First-principles data

Crystal & Space group & Case & Method & Remark & Ionisation energy (IE) of the most stable crystal face calculated with HSE06 [eV] & Electron affinity χ calculated with HSE06 [eV] \\
\hline
ordered CdTe$_{0.25}$Se$_{0.5}$S$_{0.25}$(110) surface & I$\bar{4}$2m & - & HSE06, as a correction to r2SCAN+rVV10 & - & 6.13 & 4.50 \\
KInTe$_{2}$(100) surface & I4/mcm & - & HSE06, as a correction to r2SCAN+rVV10 & about 2.2 eV less on a face of like energy & 5.74 & 4.02 \\
Cu$_{2}$ZnSiSeS$_{3}$(1$\bar{1}$1) surface & P1 & - & HSE06, as a correction to r2SCAN+rVV10 & from the mean of two faces 0.8 eV apart; a learned potential puts a cut that couldn't be used 0.15 J/m² lower & 6.82 & 4.09 \\
ScInTe$_{3}$(010) surface & Cmc2$_{1}$ & - & HSE06, as a correction to r2SCAN+rVV10 & - & 5.32 & 4.31 \\
Cu2CdGeTe2Se2 & C2 & (100) surface & HSE06, as a correction to r2SCAN+rVV10 & - & 5.05 & 4.09 \\
SbSe$_{2}$(001) surface & C2/m & - & HSE06, as a correction to r2SCAN+rVV10 & - & 4.85 & 3.87 \\
Pb$_{2}$HgO$_{2}$F$_{2}$(001) surface & C2/m & - & HSE06, as a correction to r2SCAN+rVV10 & - & 6.11 & 2.43 \\
Y3ZrO6 & R-3 & (0001) surface & HSE06, as a correction to r2SCAN+rVV10 & about 0.4 eV less on a face of like energy; the crystal distorts in a learned potential & 3.33 & 2.90 \\
Cu2ZnSiSe2S2 & C2 & (100) surface & HSE06, as a correction to r2SCAN+rVV10 & - & 5.25 & 3.15 \\
Cu$_{3}$TaTe$_{2}$Se$_{2}$(110) surface & Cmm2 & - & HSE06, as a correction to r2SCAN+rVV10 & - & 4.70 & 2.92 \\
Au$_{2}$SnSe$_{2}$S(100) surface & Cmc2$_{1}$ & - & HSE06, as a correction to r2SCAN+rVV10 & the crystal distorts in a learned potential & 5.33 & 4.94 \\
Ba4P2O & Cmce & (010) surface & HSE06, as a correction to r2SCAN+rVV10 & about 0.7 eV less on a face of like energy; the crystal distorts in a learned potential & 3.36 & 1.77 \\
chalcopyrite CuGaTe2 & I-42d & (110) surface & HSE06, as a correction to r2SCAN & - & 5.16 & 3.84 \\
SrGe$_{7}$N$_{10}$(010) surface & Pc & - & HSE06, as a correction to r2SCAN+rVV10 & a learned potential puts a cut that couldn't be used 0.29 J/m² lower & 6.23 & 2.46 \\
CsCuTe3 & C2/c & (010) surface & HSE06, as a correction to r2SCAN & - & 3.97 & 2.98 \\
Ba2InSbSe5 & Cmc21 & (010) surface & HSE06, as a correction to r2SCAN+rVV10 & about 0.6 eV less on a face of like energy & 5.77 & 4.30 \\
Cu2HgSiSe2S2 & C2 & (100) surface & HSE06, as a correction to r2SCAN+rVV10 & - & 5.33 & 4.10 \\
icosahedral boron arsenide (B$_{6}$As) & - & (10$\bar{1}$1) surface plane & HSE06, as a correction to r2SCAN+rVV10 & about 0.5 eV less on a face of like energy & 7.03 & 3.62 \\
MgAl2GeN4 & Pmn21 & (010) surface & HSE06, as a correction to r2SCAN & about 0.5 eV less on a face of like energy & 6.29 & 1.42 \\
Li$_{2}$SnSe$_{3}$(010) surface & Cc & - & HSE06, as a correction to r2SCAN+rVV10 & a learned potential puts a cut that couldn't be used 0.06 J/m² lower & 6.12 & 3.80 \\
HgIn2Se4 & I-4 & (100) surface & HSE06, as a correction to r2SCAN+rVV10 & about 0.3 eV less on a face of like energy & 6.65 & 5.20 \\
ordered CuAlSe$_{1.5}$S$_{0.5}$(110) surface & C2 & - & HSE06, as a correction to r2SCAN+rVV10 & from the mean of two faces 0.5 eV apart & 6.02 & 3.51 \\
Sm$_{3}$TmO$_{6}$(111) surface & Ia$\bar{3}$ & - & HSE06, as a correction to r2SCAN & 4f levels left out & 6.70 & 1.63 \\
CdBeS$_{2}$(110) surface & I$\bar{4}$2d & - & HSE06, as a correction to r2SCAN+rVV10 & - & 6.73 & 3.05 \\